Q: What does r2SCAN give for Au migration by the vacancy mechanism in HfC [Fm-3m] (on Hf's site, paired with a vacancy of Hf) (remark: not checked against measurements)?
A: The vacancy–solute binding energy, positive for attraction is 2.87 eV.